First-principles data

| crystal | case | method | remark | result |
|---|---|---|---|---|
| CH3_ad → CH2_ad + H_ad on Mo(110) with a pre-existing CH3 adlayer of density 7.1 nm⁻² | slab area 1.12 × 10⁻¹⁴ cm² per cell | harmonic transition-state theory on rev-vdW-DF2 | this method missed its lab check on clean surfaces' barriers | log10 of the forward rate coefficient in s⁻¹ at 200 °C 8.1; log10 of the forward rate coefficient in s⁻¹ at 300 °C 9.0; log10 of the forward rate coefficient in s⁻¹ at 400 °C 9.6 |
| the reaction BHOC(CH3)(CHC(CH3)(O))* → acac* + BH* on Ru(0001) | acac: acetylacetonate | harmonic transition-state theory on RPBE//rev-vdW-DF2 | - | log10 of the forward rate coefficient in s⁻¹ at 200 °C -1.6; log10 of the forward rate coefficient in s⁻¹ at 300 °C 0.9; log10 of the forward rate coefficient in s⁻¹ at 400 °C 2.7; log10 of the backward rate constant in site⁻¹ s⁻¹ at 300 °C and unit coverages 5.8 |